| Crystal | Case | Functional | Remark | Result |
|---|---|---|---|---|
| adsorption of Si2H6 on Ta-terminated θ-TaN(0001) (bare) | non-dissociative adsorption, θ = 1.12 nm⁻² | r2SCAN+rVV10 | partly dissociated, with a bond stretched by over 18%; the surface is metastable, as it has a lower form; at best metastable, as a reacted form is lower in r2SCAN+rVV10 | ΔWF on adsorption -0.47 eV |
| AlMe2(OiPr) adsorbed on bare Ti(0001) | coverage 0.84 per nm², intact | r2SCAN+rVV10 | the slab's magnetism is unchecked; the slab's magnetism is probably much exaggerated; at best metastable, as a reacted form is lower in r2SCAN+rVV10 | ΔWF on adsorption -0.70 eV; magnitude of the net Hirshfeld spin moment on the adsorbate 0.56 μB |
| Al(CH3CH(CH2)CH3)Cp adsorbed on Al-terminated θ-CuAl2(001) | - | rev-vdW-DF2 | a bond is so stretched that an adsorbate may be little more than its pieces | ΔWF on adsorption, 1.83 nm² per adsorbate -0.12 eV; highest harmonic wavenumber of the adsorbate 3083 cm-1 |
| Hf(NMe2)4 adsorbed on bare Al(111) | coverage 0.91 per nm², intact | r2SCAN+rVV10 | - | ΔWF on adsorption -1.29 eV |
| Si2H6 on p(2×1)-O/W(110), 0.5 ML O in threefold hollows | non-dissociative adsorption, θ = 0.88 nm⁻² | r2SCAN+rVV10 | at best metastable, as a reacted form is lower in r2SCAN+rVV10 | ΔWF on adsorption -0.47 eV |
| CH3CCH adsorbate on the NiAl(110) slab with mixed Al–Ni termination and a pre-existing Al adlayer of 12.8 atoms/nm² | surface cell area 0.94 nm² | rev-vdW-DF2 | - | adsorption-induced work function shift Δφ -0.47 eV; highest harmonic wavenumber of the adsorbate 2999 cm-1 |
| Si5H12 adsorbed on bare Cu(111) | coverage 1.14 per nm², intact | r2SCAN+rVV10 | partly dissociated, with a bond stretched by over 18%; at best metastable, as a reacted form is lower in r2SCAN+rVV10 | ΔWF on adsorption -0.50 eV |
| Al(C2H5)(MeCp) adsorbed on Al/Sc-terminated Al3Sc(111) | - | rev-vdW-DF2 | - | ΔWF on adsorption, 1.16 nm² per adsorbate -0.53 eV; highest harmonic wavenumber of the adsorbate 3117 cm-1 |